Calculated properties

Q: What does DFT-PBEsol give for wurtzite beryllia (+2% uniaxial deformation along [11-20])?
A: The calculated band-gap energy is 7.36 eV.
Experiment gives unstrained BeO (P63mc) a band gap of 10.4 eV.

Task: estimate the Hartree-Fock result for Cu2HgZrSe2Te2 (space group Fmm2) (under biaxial strain of +1% in the (100) plane).
Answer: calculated band-gap energy 6.69 eV

Q: What does DFT-r2SCAN give for BaMgAu2Ga2 (space group P-3m1)?
A: The calculated band-gap energy is 0.00 eV.

Q: What does DFT-HSE06 give for MgHgS2 (space group P3m1)?
A: The calculated band-gap energy is 1.63 eV.

Task: estimate the DFT-PBEsol result for HfO2 (space group P42/nmc) (+2% uniaxial strain along [110], other dimensions held).
Answer: calculated band-gap energy 4.43 eV
Experimentally, unstrained HfO2 (phase not stated) has a band gap of 5.5 eV.

Q: What does WC give for SrCd3O4 (space group Pm-3m) (in the Cd3HgO4 lattice)?
A: The calculated band-gap energy is 0.00 eV.

Q: What does DFT-HSE06 give for Heusler ZrPd2Al (space group Fm-3m) ((001)-plane biaxial strain: +3%, cell clamped out of plane)?
A: The calculated band-gap energy is 0.00 eV.
Experimentally, unstrained ZrPd2Al (Heusler, Fm-3m) has a band gap of 0 eV (a metal, no gap).

Task: estimate the DFT-HSE06 result for LiTlS (space group P3m1).
Answer: calculated band-gap energy 1.96 eV

Task: estimate the HISS result for HfTiSnO6 (space group P312) (at 4.5 GPa).
Answer: calculated band-gap energy 4.54 eV

Task: estimate the GW (G₀W₀@HSE06) result for Li2HgSe (space group Fm-3m).
Answer: calculated band-gap energy 0.15 eV

Q: What does LDA+U give for Ge4SSe2Te (space group Cmmm)?
A: The calculated band-gap energy is 0.00 eV.

Task: estimate the DFT-HSE06 result for Mg4CdS5 (space group I-4m2).
Answer: calculated band-gap energy 3.74 eV

Task: estimate the DFT-HSE06 result for ZrRuGa (space group Imma).
Answer: calculated band-gap energy 0.00 eV

Task: estimate the HSE06+D3(BJ) result for AsS5F (space group P1).
Answer: calculated band-gap energy 1.78 eV

Task: estimate the r2SCAN0 result for In3Al2AsSb4 (space group R3m) (under biaxial strain of -1% in the (10-10) plane).
Answer: calculated band-gap energy 1.15 eV

Task: estimate the r2SCAN+SOC result for Sc3Bi2Te (space group C2/m).
Answer: calculated band-gap energy 0.00 eV